The (120) surface of MgSnN2 (space group Pna21) was studied in DFT-r2SCAN, where its specific surface energy equals 1.75 J/m^2.

CdGa₄P₄S (space group R3m, #160) was studied in BSE on r2SCAN, where its S K-edge linear dichroism equals 0.20 Mb and its BSE depth of the lowest-energy S K-edge XAS peak below the CBM equals -1.7 eV.

RbCuZrS₃ (space group Cmcm, #63) (spin-restricted) was studied in DFT-r2SCAN, where its mass density equals 4.09 g/cm3 and its E_coh equals 4.68 eV atom⁻¹.

Within DFT-r2SCAN, TaPt₂ (space group Immm, #71) is found to have a calculated band-gap energy of 0.00 eV.